Simulation summary

Q: What does r²SCAN+rVV10 give for hexagonal BO3Tl3 (P63/m, hexagonal)?
A: The formation energy is -1.46 eV per atom.

Q: What does r²SCAN give for Y2Ga2AlSi (P-6m2)?
A: The formation energy is -0.72 eV per atom.

Task: estimate the r²SCAN result for cubic MoOsScTc (F-43m, cubic).
Answer: formation energy -0.27 eV per atom

Task: estimate the r²SCAN result for orthorhombic O5V2 (Cmm2, orthorhombic).
Answer: formation energy -2.44 eV per atom
In the lab, O5V2 (Pmmn) shows a formation enthalpy of -373 kcal/mol (298 K).

Q: What does r²SCAN+rVV10 give for half-Heusler BiLiMg (F-43m, cubic)?
A: The formation energy is -0.53 eV per atom.

Q: What does r²SCAN give for YCo4B (P6/mmm)?
A: The formation energy is -0.20 eV per atom.

Task: estimate the r²SCAN+rVV10 result for rhombohedral Br6InKZr (R3, rhombohedral).
Answer: formation energy -1.53 eV per atom

Q: What does r²SCAN+rVV10 give for K2AuSb (Cmcm)?
A: The formation energy is -0.58 eV per atom.

Task: estimate the r²SCAN result for LiNiH3 (Cmmm).
Answer: formation energy -0.03 eV per atom

Q: What does rev-vdW-DF2 give for monoclinic CNNbO3 (Cm, monoclinic)?
A: The formation energy is -1.61 eV per atom.

Q: What does rev-vdW-DF2 give for Ge4Te2SeS (Cm)?
A: The formation energy is -0.17 eV per atom.

Task: estimate the r²SCAN result for cubic Hg2NaY (Fm-3m, cubic).
Answer: formation energy -0.40 eV per atom

Q: What does HSE06 give for orthorhombic CdLiO3Sc (Imm2, orthorhombic)?
A: The formation energy is -2.37 eV per atom.

Q: What does r²SCAN+rVV10 give for rhombohedral AgBr2Li (R-3m, rhombohedral)?
A: The formation energy is -1.07 eV per atom.

Q: What does r²SCAN+rVV10 give for Ba2SnI6 (P31m)?
A: The formation energy is -1.55 eV per atom.

Q: What does r²SCAN give for hexagonal BiMn2Sb (P-6m2, hexagonal)?
A: The formation energy is -0.14 eV per atom.

Task: estimate the r²SCAN+rVV10 result for monoclinic Au3Cs4Pt (C2/m, monoclinic).
Answer: formation energy -0.27 eV per atom

Q: What does r²SCAN+rVV10 give for orthorhombic AlTcTh (Imma, orthorhombic)?
A: The formation energy is -0.38 eV per atom.

Task: estimate the HSE06 result for SrThO3 (Pm-3m).
Answer: formation energy -3.20 eV per atom

Task: estimate the r²SCAN result for monoclinic CeRuSn (C2/m, monoclinic).
Answer: formation energy -0.70 eV per atom

Q: What does r²SCAN give for monoclinic CsGaH3 (C2/m, monoclinic)?
A: The formation energy is -0.29 eV per atom.

Task: estimate the r²SCAN result for tetragonal BaSe4SnTl2 (I-42m, tetragonal).
Answer: formation energy -0.97 eV per atom

Task: estimate the r²SCAN+rVV10 result for CsPdCl3 (Ibam).
Answer: formation energy -1.39 eV per atom

Task: estimate the r²SCAN+D4 result for cubic AsLuPt (F-43m, cubic).
Answer: formation energy -0.96 eV per atom

Task: estimate the r²SCAN result for monoclinic F3Ge (P21, monoclinic).
Answer: formation energy -2.43 eV per atom

Task: estimate the r²SCAN result for tetragonal IrLaN2Sr (I4mm, tetragonal).
Answer: formation energy -0.94 eV per atom

Task: estimate the r²SCAN+rVV10 result for CaLu2Po4 (P2/m).
Answer: formation energy -1.31 eV per atom

Task: estimate the HSE06 result for tetragonal CaGaN (P4/nmm, tetragonal).
Answer: formation energy -0.70 eV per atom

Q: What does r²SCAN+rVV10 give for Ca2H2(CN2) (P-3m1)?
A: The formation energy is -0.88 eV per atom.

Task: estimate the r²SCAN result for cubic Ca2H6Re (Fm-3m, cubic).
Answer: formation energy -0.47 eV per atom

Q: What does r²SCAN+rVV10 give for trigonal IKO6Pd (P312, trigonal)?
A: The formation energy is -0.78 eV per atom.

Q: What does rev-vdW-DF2 give for rhombohedral F3PbTl (R3c, rhombohedral)?
A: The formation energy is -2.16 eV per atom.